DFT results

bixbyite In2O3 (Ia-3), complex formed by In-site Ga and F in an interstitial position, defect charge 0, S = 1/2, In position (6 × O, d_avg = 2.18 Å), ~C1 point symmetry by r²SCAN on HSE06 geometries -> spin population summed over all F atoms 0.06 electrons, spin population summed over all Ga atoms -0.01 electrons, spin population summed over all In atoms -0.01 electrons, spin population summed over all O atoms 0.96 electrons
monoclinic ZrO2 (P21/c), F on O's site next to interstitial F, charge -1, spin 1/2, on the O site with 3 Zr at a mean 2.09 Å, about C1 symmetry by PBEsol on HSE06 geometries -> spin population summed over all F atoms 0.03 electrons, spin population summed over all O atoms 0.26 electrons, spin population summed over all Zr atoms 0.71 electrons